Calculated properties

Crystal	Space group	Method	Result
CsGa3Th3Te3	P-31m, no. 162	r²SCAN	net spin moment 0.0 Bohr magnetons per atom
Y3Ni	Pnma	a learned potential	relative energy of the lowest competing CSP structure (this crystal = 0, both MLIP-relaxed) 17 meV/atom
Pd6Si	Cmcm, no. 63	r²SCAN	V/N 15 Å^3/atom
NaRh2Au2In7	Cmm2, no. 35	r²SCAN	crystallographic density Dx 8.74 g cm⁻³; formation energy ΔEcp relative to the most competing phases 85 meV/atom; E_coh 3.29 eV/atom; total DOS at the Fermi energy 0.47 per eV per atom
TiTa3Al8	P4/mmm, no. 123	r²SCAN	bulk modulus B 141 GPa
BaAg23CdNi7F48	P-1, no. 2	r2SCAN+U	net spin moment 0.1 Bohr magnetons per atom
ordered Hf0.5Ti0.5N	P63/mmc, no. 194	r²SCAN	E_f -1.9 eV/atom
Zr6AlGe	Fm-3m, no. 225	r²SCAN	bulk modulus B 106 GPa